{"compound": "glassy 51ZrO2–35SiO2–14HfO2 (mol%)", "method": "r2SCAN meta-GGA", "remark": "a learned potential made the glass", "static dielectric constant": 14.7}
{"compound": "glassy 55.1ZnO–32.6SnO2–6.7Al2O3–5.6Ga2O3 (mol%)", "method": "r2SCAN meta-GGA", "remark": "a learned potential made the glass", "static dielectric constant": 13.2}